Computed values

r2SCAN gives HfNb3O6 (space group R-3) a pressure coefficient of the band gap dE_g/dP of -9.6 meV/GPa, a calculated hydrostatic deformation potential of the gap (dE_g/dlnV) of 1.46 eV and a bulk modulus (K) of 152 GPa.
r2SCAN gives PbSb2O6-type SrSb₂O₆ a pressure coefficient of the band gap dE_g/dP of 46.6 meV/GPa, a calculated hydrostatic deformation potential of the gap (dE_g/dlnV) of -4.21 eV, a calculated change in the smallest direct energy gap per unit volumetric strain of -3.98 eV and a bulk modulus (K) of 90.5 GPa.
r2SCAN+rVV10 predicts that Sn₄GeS₆ (space group Cc, no. 9) has a pressure coefficient of the band gap dE_g/dP of -83.7 meV/GPa, a calculated hydrostatic deformation potential of the gap (dE_g/dlnV) of 1.87 eV, a calculated change in the smallest direct energy gap per unit volumetric strain of 1.54 eV and a bulk modulus (K) of 22.3 GPa.
r2SCAN predicts that Ag₂Cr₂O₇ (space group C2/m, no. 12) has a pressure coefficient of the band gap dE_g/dP of -51.2 meV/GPa, a calculated hydrostatic deformation potential of the gap (dE_g/dlnV) of 2.59 eV and a bulk modulus (K) of 50.7 GPa.
r2SCAN+rVV10 gives C₈H₆CrO₄ (space group P1̄, no. 2) a pressure coefficient of the band gap dE_g/dP of 28.9 meV/GPa, a calculated hydrostatic deformation potential of the gap (dE_g/dlnV) of -0.32 eV, a calculated change in the smallest direct energy gap per unit volumetric strain of 0.03 eV and a bulk modulus (K) of 11.0 GPa.
r2SCAN+rVV10 predicts that C₃₂H₂₈N₄NiO₈ (space group P1̄, no. 2) has a pressure coefficient of the band gap dE_g/dP of -76.0 meV/GPa, a calculated hydrostatic deformation potential of the gap (dE_g/dlnV) of 0.95 eV, a calculated change in the smallest direct energy gap per unit volumetric strain of 0.82 eV and a bulk modulus (K) of 12.4 GPa.
r2SCAN gives CsMgH₃ (space group Pmmn, no. 59) a pressure coefficient of the band gap dE_g/dP of 97.6 meV/GPa, a calculated hydrostatic deformation potential of the gap (dE_g/dlnV) of -2.04 eV, a calculated change in the smallest direct energy gap per unit volumetric strain of -2.38 eV and a bulk modulus (K) of 20.9 GPa.
r2SCAN+rVV10 gives FrSbO₃ (space group R3̄, no. 148) a pressure coefficient of the band gap dE_g/dP of 175 meV/GPa, a calculated hydrostatic deformation potential of the gap (dE_g/dlnV) of -2.16 eV, a calculated change in the smallest direct energy gap per unit volumetric strain of -1.93 eV and a bulk modulus (K) of 12.4 GPa.
r2SCAN+rVV10 gives MgIn₂Se₄ (space group R3̄m, no. 166) a pressure coefficient of the band gap dE_g/dP of 42.3 meV/GPa, a calculated hydrostatic deformation potential of the gap (dE_g/dlnV) of -1.40 eV, a calculated change in the smallest direct energy gap per unit volumetric strain of -1.36 eV and a bulk modulus (K) of 33.1 GPa.
r2SCAN+rVV10 gives C₈H₈O₄Zn (space group P1̄, no. 2) a pressure coefficient of the band gap dE_g/dP of -202 meV/GPa, a calculated hydrostatic deformation potential of the gap (dE_g/dlnV) of 3.17 eV, a calculated change in the smallest direct energy gap per unit volumetric strain of 3.17 eV and a bulk modulus (K) of 15.7 GPa.
r2SCAN+U predicts that BaNi₄O₈ (space group R3̄m, no. 166) has a pressure coefficient of the band gap dE_g/dP of -12.9 meV/GPa, a calculated hydrostatic deformation potential of the gap (dE_g/dlnV) of 1.21 eV, a calculated change in the smallest direct energy gap per unit volumetric strain of 1.33 eV, a logarithmic volume derivative of the magnetic moment of -0.15 and a bulk modulus (K) of 94.0 GPa.
r2SCAN+rVV10 predicts that AgHgSbSe₂ (space group P2₁/m, no. 11) has a pressure coefficient of the band gap dE_g/dP of -85.9 meV/GPa, a calculated hydrostatic deformation potential of the gap (dE_g/dlnV) of 1.82 eV and a bulk modulus (K) of 21.2 GPa.